| Crystal | Symmetry | System | Theory | Remark | Result |
|---|---|---|---|---|---|
| SrY2F8 | C2/m | -0.5% uniaxial strain along [001] | DFT (r2SCAN) | - | maximum first-shell Sr–neighbour separation r_max 2.842 Å; strain averaged over the two transverse directions 0.104 % |
| TlRb₂CsCl₆ | R3 | - | r²SCAN+SOC | - | average volume per atom 37.4 Å3/atom |
| Ti2ZnNi3Al2 | P-4m2 | - | DFT-PBEsol | - | ρ(300 K) 53.6 micro-ohm cm |
| MoHf₃ | Immm | - | DFT (r2SCAN) | - | lowest ω_opt(Γ) (< 0 if imaginary) 50.25 cm^-1 |
| V₃B₄ | Immm | +1% axial strain in the [100] direction | PET-OMat-S (machine-learned potential) | without LO-TO splitting | highest-frequency Γ mode without LO–TO splitting 883 cm^-1 |
| Na3InI6 | R-3 | - | DFT (r2SCAN) | - | average volume per atom 38.1 Å3/atom |
| modderite (CoAs) | - | - | optB88-vdW | - | near-Fermi-level density of states (DOS, window half-width ≈ 0.4 eV) 0.658 states/eV per atom |
| Cu₄RhSc | F4̄3m | - | DFT-PBEsol | - | ħω_p (directional average) 3.815 eV; directionally averaged resistivity–mean free path product 12.65 10⁻¹⁶ Ω m²; Poisson's ratio (Voigt–Reuss–Hill average) 0.329; longitudinal sound speed in the polycrystalline material 5.361 km s⁻¹; transverse elastic wave velocity in the polycrystal 2.707 km s⁻¹; Debye characteristic temperature from elastic data 384.4 K |